[r2SCAN+rVV10 with HSE06 band edges] orthorhombic germanium selenide, Ni dopant on a Ge site (remark: less sure for a partly filled d or f shell; this method missed its lab check): ε(0/-1) − E_v = 0.67 eV, E_c − ε(0/-1) = 0.69 eV, ε(-1/-2) − E_v = 0.93 eV, E_c − ε(-1/-2) = 0.43 eV
[RPBE//r2SCAN+rVV10] Si0.5Ge0.5(100)-(2×1), with one F on each dimer atom, etch step (*Si)SiF3 + F2(g) → *SiF + SiF4(g) (F2 breaking the last Si-Si back bond; once the site has reacted with 2 F2), at a site where one Si atom starts bonded to F at 1.56, F at 1.59, F at 1.60, Si at 2.34 Å, 1.22 nm² cell (remark: not checked against measurements; one random arrangement of the alloy): energy of adsorption before the reaction step (negative if bound) = 0.13 eV, net reaction energy including product desorption, relative to the separated reactants = -7.82 eV
[DD-PBE0 on HSE06 geometries] beta-silicon nitride, native N interstitial, charge +2, spin 1/2, about Cs symmetry, nucleus: N with 1 N at 1.17 Å and 2 Si at 1.94 Å, part of the defect, 1.17 Å from the atom with the most spin: isotropic ¹⁴N hfcc = -7.84 MHz, dipolar hyperfine coupling T of ¹⁴N (A∥ = A_iso + 2T) = 10.0 MHz, C_Q(¹⁴N) = 3.29 MHz, ∫(ρ↑ − ρ↓) dV over the atom's Voronoi cell = 0.121 electrons
[PBEsol ΔSCF on HSE06 geometries] SiO2 on the (0001) and (000-1) surfaces of 4H-SiC, O atom (bonded to 2 Si at 1.58 to 1.84 Å with an angle of 115°; 1.8 Å from the defect's centre; 3.0 Å into the amorphous SiO2 from the interface at the Si face (0001) of 4H-SiC) at a Si dangling bond (backed by three O) (charge -1; 4.7 Å into the amorphous SiO2 from the interface at the Si face (0001) of 4H-SiC) in a stack (remark: atoms' shifts narrowly missed their lab check; one small model of the interface): ΔE_B(O 1s) referenced to the average line position inside the a-SiO2 layer without the defect = -2.58 eV, O 1s core-level shift in the initial-state approximation, relative to the average for atoms inside the amorphous SiO2 in the absence of the defect = -1.87 eV, final-state contribution to the O 1s core-level shift relative to the mean line inside defect-free amorphous SiO2 = -0.71 eV